Compound & Symmetry & Case & Functional & Remark & Result & expt. \\
\hline
HfZr2NbO8 & I4/mmm & - & TASK & doubtful: a missing or small moment may come from starting with too little spin, or none & reflectance at 589 nm 13.32 %; refractive index n (λ = 589 nm) 2.149; imaginary part of the refractive index at 589 nm 0.023; refractive index n (λ = 193 nm) 2.898; imaginary part of the refractive index at 193 nm 0.603 & - \\
tetragonal CaO₃Sn & P4/mbm & - & HSE06+BSE & - & reflectance at 589 nm 11.39 %; refractive index n (λ = 589 nm) 2.019 & - \\
Li9NS3 & Pm-3m & - & HSE06+BSE & - & reflectance at 589 nm 15.38 %; refractive index n (λ = 589 nm) 2.291 & - \\
tetragonal FeLi₂Ni₉ & P4/mmm & - & r2SCAN & - & reflectance at 589 nm 69.86 %; refractive index n (λ = 589 nm) 2.471; imaginary part of the refractive index at 589 nm 4.555; refractive index n (λ = 193 nm) 1.045; imaginary part of the refractive index at 193 nm 1.881 & - \\
tetragonal O₂Y & P4₂/mnm & - & PBEsol & - & reflectance at 589 nm 60.27 %; refractive index n (λ = 589 nm) 0.378; imaginary part of the refractive index at 589 nm 1.380; refractive index n (λ = 193 nm) 2.506; imaginary part of the refractive index at 193 nm 0.235 & - \\
rhombohedral CrTa₃Zr₂ & R-3m & +2.4% [1-100] uniaxial strain & WC & - & reflectance at 589 nm 62.25 %; refractive index n (λ = 589 nm) 3.901; imaginary part of the refractive index at 589 nm 4.162; refractive index n (λ = 193 nm) 1.256; imaginary part of the refractive index at 193 nm 2.647 & - \\
rhombohedral MnNbO₃ & R-3c & - & PBEsol & - & reflectance at 589 nm 21.05 %; refractive index n (λ = 589 nm) 2.256; imaginary part of the refractive index at 589 nm 0.911; refractive index n (λ = 193 nm) 2.009; imaginary part of the refractive index at 193 nm 1.301 & - \\
trigonal OZn & P3m1 & +2.4% [11-20] uniaxial strain & mBJ & - & reflectance at 589 nm 8.448 %; refractive index n (λ = 589 nm) 1.819; imaginary part of the refractive index at 589 nm 0.000; refractive index n (λ = 193 nm) 1.801; imaginary part of the refractive index at 193 nm 0.243 & unstrained OZn (zincite, P63mc): refractive index 2.013 (at 589 nm) \\
TaAs2 & C2/m & +1.5% shear strain between [010] and [001] & PBEsol & - & reflectance at 589 nm 49.01 %; refractive index n (λ = 589 nm) 4.839; imaginary part of the refractive index at 589 nm 1.966; refractive index n (λ = 193 nm) 1.716; imaginary part of the refractive index at 193 nm 2.717 & - \\
CaRhP & P42/mmc & - & PBEsol & doubtful & reflectance at 589 nm 53.20 %; refractive index n (λ = 589 nm) 1.384; imaginary part of the refractive index at 589 nm 2.479 & - \\
PdAg2Zn2 & R-3m & - & r2SCAN & - & reflectance at 589 nm 77.79 %; refractive index n (λ = 589 nm) 1.109; imaginary part of the refractive index at 589 nm 3.941; refractive index n (λ = 193 nm) 1.223; imaginary part of the refractive index at 193 nm 1.467 & - \\
tetragonal AsCaRh & P4₂/mmc & - & r2SCAN-L & doubtful & reflectance at 589 nm 50.67 %; refractive index n (λ = 589 nm) 1.020; imaginary part of the refractive index at 589 nm 2.047; refractive index n (λ = 193 nm) 1.579 & - \\
orthorhombic HfO₃Zn & Pnma & - & HSE06+BSE & - & reflectance at 589 nm 13.18 %; refractive index n (λ = 589 nm) 2.140 & - \\
α-Cr & - & biaxially strained by -0.5% in the (001) plane & PBEsol & - & reflectance at 589 nm 62.39 %; refractive index n (λ = 589 nm) 4.484; refractive index n (λ = 193 nm) 0.747 & unstrained Cr (Im-3m): refractive index 3.19 (at 633 nm) \\
B2 NiTi & Pm-3m & at 8 GPa & r2SCAN & - & reflectance at 589 nm 27.70 %; imaginary part of the refractive index at 589 nm 1.167; refractive index n (λ = 193 nm) 0.727; imaginary part of the refractive index at 193 nm 2.247 & - \\
tetragonal Mn₃Zr₅ & P4/mmm & - & SCAN+rVV10 & - & reflectance at 589 nm 51.89 %; refractive index n (λ = 589 nm) 3.917; imaginary part of the refractive index at 589 nm 2.896; refractive index n (λ = 193 nm) 0.898; imaginary part of the refractive index at 193 nm 2.633 & - \\
AgInTe2 & Pmc21 & - & PBEsol & - & reflectance at 589 nm 34.49 %; refractive index n (λ = 589 nm) 3.648; imaginary part of the refractive index at 589 nm 0.820; refractive index n (λ = 193 nm) 1.192; imaginary part of the refractive index at 193 nm 2.010 & AgInTe2 (chalcopyrite, I-42d): refractive index 3.4 \\
tetragonal Ni₃SbSn₂ & P4/mmm & - & r2SCAN & - & reflectance at 589 nm 59.66 %; imaginary part of the refractive index at 589 nm 3.710; refractive index n (λ = 193 nm) 0.921; imaginary part of the refractive index at 193 nm 2.830 & - \\
orthorhombic Cd₅MgSTe₅ & Pmm2 & - & M05 & - & reflectance at 589 nm 18.28 %; refractive index n (λ = 589 nm) 2.494; imaginary part of the refractive index at 589 nm 0.000; refractive index n (λ = 193 nm) 2.590; imaginary part of the refractive index at 193 nm 2.164 & - \\
orthorhombic Al₅MnOs₆ & Cmmm & keeping the MnFe₆Al₅ lattice & PBEsol & - & reflectance at 589 nm 48.52 %; refractive index n (λ = 589 nm) 3.089; imaginary part of the refractive index at 589 nm 2.698; refractive index n (λ = 193 nm) 1.724; imaginary part of the refractive index at 193 nm 2.177 & - \\
cubic CoNb₆Pt & Pm-3 & - & LDA & - & reflectance at 589 nm 69.16 %; refractive index n (λ = 589 nm) 3.484; imaginary part of the refractive index at 589 nm 5.008; refractive index n (λ = 193 nm) 1.203; imaginary part of the refractive index at 193 nm 2.828 & - \\
orthorhombic AgO₆PdPt₂ & Cmmm & - & PBEsol & - & reflectance at 589 nm 39.55 %; refractive index n (λ = 589 nm) 3.554; imaginary part of the refractive index at 589 nm 1.667; refractive index n (λ = 193 nm) 1.512; imaginary part of the refractive index at 193 nm 1.433 & - \\
Ca3Ga2O6 & I4/mmm & +2% uniaxial strain along [100] & GW (G0W0 from PBE) & - & reflectance at 589 nm 9.448 %; refractive index n (λ = 589 nm) 1.887; imaginary part of the refractive index at 589 nm 0.000; refractive index n (λ = 193 nm) 2.185; imaginary part of the refractive index at 193 nm 0.239 & - \\
stannite-type Cu₂HgSe₄Sn & - & (001) biaxial strain, ε∥ = +2.4%, ε⊥ = 0 & r2SCAN & - & reflectance at 589 nm 27.79 %; refractive index n (λ = 589 nm) 2.712; imaginary part of the refractive index at 589 nm 1.116; refractive index n (λ = 193 nm) 2.078; imaginary part of the refractive index at 193 nm 1.734 & - \\
hexagonal Al₂IrMg₄Pt & P-6m2 & pressurized to 2 GPa & r2SCAN & - & reflectance at 589 nm 43.96 %; refractive index n (λ = 589 nm) 2.940; imaginary part of the refractive index at 589 nm 2.337; refractive index n (λ = 193 nm) 1.329; imaginary part of the refractive index at 193 nm 1.735 & - \\
cubic Al₁₂NbTa₃ & Im-3m & - & OFR2 & - & reflectance at 589 nm 55.09 %; refractive index n (λ = 589 nm) 1.694; imaginary part of the refractive index at 589 nm 2.798; refractive index n (λ = 193 nm) 1.395; imaginary part of the refractive index at 193 nm 2.988 & - \\
monoclinic Au₅Pd₄ & C2/m & - & PBEsol & - & reflectance at 589 nm 62.11 %; imaginary part of the refractive index at 193 nm 1.571 & - \\
γ-GeTe & - & pressurized to 2 GPa & r2SCAN+rVV10 & doubtful: the k-mesh, or the interpolation on it, may be too coarse & reflectance at 589 nm 77.12 %; refractive index n (λ = 589 nm) 3.494; imaginary part of the refractive index at 589 nm 6.395 & GeTe (distorted rock-salt, R3m) at ambient pressure: refractive index 6 (electronic part, low-frequency (long-wavelength) limit) \\
tetragonal Pt₈V & I4/mmm & - & TASK & - & reflectance at 589 nm 76.05 %; refractive index n (λ = 589 nm) 2.614; imaginary part of the refractive index at 589 nm 5.531; refractive index n (λ = 193 nm) 1.185; imaginary part of the refractive index at 193 nm 1.667 & - \\
tetragonal CuSi₂V₂ & P4/mbm & - & r2SCAN & - & reflectance at 589 nm 50.66 %; refractive index n (λ = 589 nm) 2.996; refractive index n (λ = 193 nm) 2.438; imaginary part of the refractive index at 193 nm 2.039 & - \\
trigonal Ag₂CoCu₃Sn₆ & P3m1 & - & r2SCAN & - & reflectance at 589 nm 69.48 %; refractive index n (λ = 589 nm) 2.549; imaginary part of the refractive index at 589 nm 4.562; refractive index n (λ = 193 nm) 0.891; imaginary part of the refractive index at 193 nm 1.947 & - \\
B11 AuTi & - & (110) biaxial strain, ε∥ = +3%, ε⊥ = 0 & PBEsol & - & reflectance at 589 nm 57.51 %; refractive index n (λ = 589 nm) 3.110; imaginary part of the refractive index at 589 nm 3.519; refractive index n (λ = 193 nm) 1.288; imaginary part of the refractive index at 193 nm 2.365 & - \\